DFT results

compound, symmetry, method, electron effective mass [mₑ]
PSnF7, P-1, optPBE-vdW, 1.26